DFT results

Q: What does HSE06 hybrid DFT give for calcium hexafluorotitanate (0 0 1) [Fm-3m] (4.1 Å film)?
A: The specific surface energy is 0.4 J/m2.

Task: estimate the HSE06 hybrid DFT result for Rh5Zn (1 0 1) [P4/mmm] (13.1 Å film) (remark: doubtful: it includes the strain energy of another functional's geometry).
Answer: specific surface energy 2.3 J/m2

Q: What does HSE06 hybrid DFT give for ZrMoGe (1 0 0) [Pnma] (10.5 Å film) (remark: doubtful: it includes the strain energy of another functional's geometry)?
A: The specific surface energy is 2.9 J/m2.

Task: estimate the mBEEF result for the (11-20) surface of Ba2AuP [R-3m] (18.5 Å film) (remark: doubtful: it includes the strain energy of another functional's geometry).
Answer: specific surface energy 0.6 J/m2

Task: estimate the r2SCAN+D3(BJ)-ATM result for the (010) surface of TaNbWSi6 [Fmm2] (8.0 Å film).
Answer: specific surface energy 2.4 J/m2

Task: estimate the DFT (PBEsol) result for CaZn2Si2 (1 0 0) [I4/mmm] (8.3 Å film).
Answer: specific surface energy 1.0 J/m2

Task: estimate the r2SCAN meta-GGA result for the (11-20) surface of Sr2SbBr [R-3m] (9.5 Å film).
Answer: specific surface energy 0.6 J/m2

Q: What does EAM (force field) give for the (100) surface of WCo3 [Pmmn] (6.1 Å film)?
A: The specific surface energy is 1.8 J/m2.

Q: What does DFT (PBEsol) give for ScZrBi (1 0 0) [P4/nmm] (10.6 Å film)?
A: The specific surface energy is 1.4 J/m2.

Task: estimate the DFT (PBEsol) result for Al3PAs2 (0 1 0) [Cmc21] (10.3 Å film).
Answer: specific surface energy 0.8 J/m2

Q: What does DFT (PBEsol) give for zircon-type holmium orthovanadate (1 1 0) (5.0 Å film)?
A: The specific surface energy is 0.6 J/m2.

Task: estimate the HSE12s result for Mg4ZrAg5 (1 1 0) [P4/mmm] (8.9 Å film) (remark: doubtful: it includes the strain energy of another functional's geometry).
Answer: specific surface energy 1.0 J/m2

Q: What does vdW-DF-cx give for the (111) surface of RhNi3 [Pm-3m] (4.1 Å film) (remark: doubtful: it includes the strain energy of another functional's geometry)?
A: The specific surface energy is 2.6 J/m2.

Q: What does optB88-vdW give for CaLa2Ir (11-20) [R-3m] (4.1 Å film) (remark: doubtful: it includes the strain energy of another functional's geometry)?
A: The specific surface energy is 1.1 J/m2.

Task: estimate the r2SCAN+SOC result for TaIr3 (0001) [R-3m] (17.8 Å film) (remark: doubtful: it includes the strain energy of another functional's geometry).
Answer: specific surface energy 2.8 J/m2

Task: estimate the r2SCAN meta-GGA result for CaMgAg5 (1 0 0) [I-4m2] (7.1 Å film).
Answer: specific surface energy 1.0 J/m2